Simulation summary

Crystal, Case, Method, Remark, Result
amorphous phase of In-Ga-Zn-O with 3:2:1 cation stoichiometry, "O atom (bonded to 2 Ga and 1 Zn; 3.72 Å from the defect) at an O vacancy (charge 0; the missing O was bonded to 1 In, 1 Ga and 2 Zn; nearest metals Ga at 1.7 Å, Zn at 2.0 Å, In at 2.4 Å, Zn at 2.5 Å and Ga at 3.2 Å)", LAK on r²SCAN geometries, such values missed their lab check; a learned potential made the glass, quadrupole coupling C_Q of ¹⁷O 5.07 MHz
amorphous phase of In-Ga-Zn-O with 3:1:1 cation stoichiometry, "O atom (bonded to 1 Ga and 2 Zn; 3.12 Å from the defect) at an O vacancy (charge 0; the missing O was bonded to 2 In and 2 Zn; nearest metals Zn at 1.6 Å, Zn at 1.8 Å, In at 1.8 Å, In at 2.5 Å and Zn at 3.7 Å)", HSE06 on r²SCAN geometries, such values missed their lab check; a learned potential made the glass, quadrupole coupling C_Q of ¹⁷O 5.34 MHz
amorphous phase of In-Ga-Zn-O with 2:1:2 cation stoichiometry, "O atom (bonded to 4 Zn; 3.47 Å from the defect) at an O vacancy holding one H (charge -1; as H on metal; the missing O was bonded to 1 Ga and 3 Zn; nearest metals Zn at 1.7 Å, Ga at 2.1 Å, Zn at 2.5 Å, Zn at 2.8 Å and In at 2.8 Å)", DFT (r2SCAN), "such values missed their lab check; a learned potential made the glass; it may ionize in a larger cell; metals trap two of the electrons, and in HSE06 such forms are almost never as stable as charge +1", quadrupole coupling C_Q of ¹⁷O 2.23 MHz; field-gradient asymmetry η 0.68
amorphous ternary oxide containing gallium and zinc in a mole ratio of 5 to 1, "O atom (bonded to 3 Ga at 1.84 to 1.90 Å), defect-free, quenched sample 5", r²SCAN with semicore states, such values missed their lab check; a learned potential made the glass, quadrupole coupling C_Q of ¹⁷O 5.84 MHz